Calculations on MgZnS2 (P3m1) with r²SCAN yield a lowest zone-centre optic mode frequency (negative when imaginary) of 79.17 cm⁻¹.

Calculations on W$_2$Mo$_2$S$_5$Te$_3$ (P3m1) with PET-OMat-S+D3(BJ) (machine-learned potential) yield a second-order elastic constant C$_{44}$ of 22.94 GPa and a ν$_H$ of 0.225.

With GGA-PBEsol, we obtain for TiNi$_6$Si (P4/mmm) an electronic DOS in a window of about ±0.2 eV centered on the Fermi energy of 0.403 states/eV per atom.

With GGA-PBEsol, we obtain for Ti$_2$Si$_2$O$_7$ (C2/m) (under uniaxial strain of +1.5% in the [010] direction) an electronic DOS in a window of about ±0.4 eV centered on the Fermi energy of 0.478 states/eV per atom, a spin polarization P close to the Fermi level of 81.05 %, a max. atomic spin moment m$_s$ of 0.685 μ_B, an E$_{strain}$ of 0.727 meV atom⁻¹ and an applied uniaxial stress (σ > 0 for tension) of 0.699 GPa.

Calculations on AgCu$_2$O$_4$ (Imma) ((010) in-plane biaxial strain of -1%) with GGA-PBEsol yield a reflectance (589 nm) of 40.01 %, a refractive index at a wavelength of 589 nm of 2.623, an absorption index k at 589 nm of 2.089, a refractive index at a wavelength of 193 nm of 1.549 and an absorption index k at 193 nm of 1.365.

With HSE12, we obtain for MnPd$_8$ (I4/mmm) ((110) in-plane biaxial strain of -1.5%) an electronic DOS in a window of about ±0.2 eV centered on the Fermi energy of 0.373 states/eV per atom, a spin polarization P close to the Fermi level of -57.94 % and a max. atomic spin moment m$_s$ of 4.461 μ_B.

Calculations on Cr$_4$Zn$_2$CAs (P-3m1) with PBEsol+SOC yield a magnetic moment of 0.09 μB per atom.

Calculations on InAl$_3$BAs$_5$ (Cm) with GGA-PBEsol yield a calculated lowest direct bandgap of 0.754 eV.